Computed values

Compound	Symmetry	Case	Method	Remark	Result	observed
Zn8S7Se	P3m1, #156	-	LDA	-	ΔE_f -0.88 eV/atom	-
rhombohedral Sb2Se3	-	-	PBEsol+D3	-	calculated electronic band gap 0.00 eV	Sb2Se3 (phase not stated): band gap = 1.2 eV (direct, approximate)
HfSSe	-	isolated sheet, biaxial in-plane strain ε = +1%	r2SCAN	doubtful	ionization potential (IP) 6.23 eV	-
HgZn5S4Se2	Cm, #8	-	SevenNet-0+D3(BJ) (machine-learned potential)	-	volume per atom 21.5 A^3/atom	-
CdS	P63mc	at 4.5 GPa	GLLB-SC	-	calculated smallest valence-to-conduction band gap at the same k-point 2.441 eV	CdS (zincblende, F-43m) at ambient pressure: band gap = 2.4 eV (300 K, direct)
θ-TaN	P-6m2	+0.5% biaxial strain in the (0001) plane	PBE	-	DOS within ~0.2 eV of E_F 0.035 states/eV per atom	-
Lu4PN3	Pm-3m	-	PBEsol	doubtful	bulk elastic modulus 137 GPa	-
Pb3CdSeTe3	Pmmm	-	GFN1-xTB (tight binding)	without LO-TO splitting	ω_max(Γ) 166 cm-1	-
BiScO3	Pmm2	-	PBE+D3(BJ)	-	lattice parameter a 3.305 Å; cell parameter along the b axis 4.051 Å; lattice parameter c 5.527 Å; ρ 6.776 g/cm^3; average nearest-neighbor distance 2.146 Å	-
Ga5N2Sb2As	C2	-	PBEsol	-	volume per atom 19.0 A^3/atom	-
In5GaTe2Se4	P3m1, #156	(0001) in-plane biaxial strain of +2.4%	PBE+D3(BJ)	-	total energy per atom referenced to zero strain 7.039 meV atom⁻¹; average in-plane stress (σ_xx + σ_yy)/2 (tensile > 0) 1.510 GPa	-
Ta2Zr3CN4	Amm2, #38	-	PET-OMat-S (machine-learned potential)	-	bulk elastic modulus 248 GPa	-